Computed values

DFT (LDA) run on Ge₅S₂Se₂Te in R3m (remark: doubtful: it relaxed to a cell whose proportions differ from the given one's by over 8%) finished: electron band mass = 0.12 m_e
DFT-r2SCAN run on MgB2SeS3 in Cm finished: electron band mass = 0.59 m_e
HISS+SOC run on Zn₂SnTe₄ in P4̄2m finished: electron band mass = 0.14 m_e
optB86b-vdW run on Mg₂TaN₃ in C2/m finished: electron band mass = 0.40 m_e
DFT (LDA) run on Ga2AlB2N5 in Imm2 (remark: doubtful) finished: electron band mass = 0.45 m_e
AK13 run on PbZnSSe in P63mc finished: electron band mass = 1.45 m_e
DFT-r2SCAN run on Al₄Ga₄P₃As₄Sb in Pm finished: electron band mass = 0.18 m_e
DFT-r2SCAN run on InAl2P2Sb in Cm finished: electron band mass = 0.21 m_e
SCAN+rVV10 run on BeZn₃SSe₃ in P3m1 finished: electron band mass = 0.18 m_e
r²SCAN+D4 run on AlGaSSe2 in Cc (remark: doubtful) finished: electron band mass = 0.30 m_e
DFT-r2SCAN run on SrMg₂PAs in I4mm finished: electron band mass = 0.29 m_e
r²SCAN+D3(BJ) run on CuC₂N₃ in Cmcm finished: electron band mass = 0.37 m_e
SOGGA11 run on CrP₂ in P6₃/mmc (remark: doubtful: the gap is so narrow that the bands may be inverted) finished: electron band mass = 0.71 m_e
r²SCAN+D3(BJ)-ATM run on MgB2Se3S in Cm finished: electron band mass = 0.53 m_e
HISS+SOC run on Mg₃Hg₂ZnS₆ in P3m1 finished: electron band mass = 0.24 m_e
DFT (LDA) run on BaSrCu₂S₂F₂ in P4mm finished: electron band mass = 0.31 m_e